Computed values

Calculations on an indium substitutional on tin in BaSnO₃ (Imma, No. 74) (1 in 6) with SG4 yield a substitution energy of 2.28 eV.

With r2SCAN+SOC, we obtain for a hafnium substitutional on titanium in ZrTiTa₂N₄ (Pmm2, No. 25) (1 in 4) a density of states within about 0.4 eV of the Fermi level of 0.344 states/eV per atom.

Calculations on a neutral boron interstitial defect in VW (Pm3̄m, No. 221) (32-atom cell) with GGA-PBEsol yield a density of states within about 0.4 eV of the Fermi level of 0.782 states/eV per atom.

With r²SCAN, we obtain for Ti₂CoNi₂Si₄ (P3m1, No. 156) a density of states within about 0.4 eV of the Fermi level of 0.316 states/eV per atom.

With LDA, we obtain for a neutral bromine-site vacancy (site 1 of 4) in PBr₅ (Pbcm, No. 57) (48-atom cell) a net spin moment of the cell of 1 μB and a largest spin moment on one atom of 0.302 μB.

With MACE-MPA-0 (machine-learned potential), we obtain for Cr3Rh4 (C2/m) a formation energy of -0.02 eV per atom.

With OFR2, we obtain for Zr2Pt2Se7Te (P3m1) a density of states within about 0.4 eV of the Fermi level of 0.216 states/eV per atom.

Calculations on a thin (110)-oriented layer of ZrTiPd₂ (about 13 Å thick (on the ordered crystal's own axes), with Zn for the outermost Pd) with HSE yield a calculated band gap of 0.00 eV.

Calculations on Nb₃WMo₈ (Immm, No. 71) with PBEsol+DMFT yield a largest lasting moment of a d shell in the paramagnet of 0.067 μB, a largest instantaneous moment of a d shell of 1.746 μB and a mass enhancement of the quasiparticles of 1.082.

Calculations on KAuS3 (C2/c) with GGA-PBEsol yield a lowest optical phonon at the zone centre (negative if imaginary) of 20.23 cm⁻¹.

With HSE, we obtain for a neutral Co vacancy (next to 6 Co, 2 Ru and 4 Ta) in Ta2Ru3Co3 (P4mm) (32-atom cell, from the pure elements) (remark: doubtful: it includes the strain energy of another functional's geometry) a formation energy of 1.96 eV.

Calculations on Zn8S6TeSe (Pm) with GGA-PBEsol yield an onset of strong absorption (10 per μm) of 3.120 eV, a reflectance at 589 nm of 23.79 %, a refractive index at 589 nm of 2.901, an extinction coefficient at 589 nm of 0.098, a refractive index at 193 nm of 1.970 and an extinction coefficient at 193 nm of 2.360.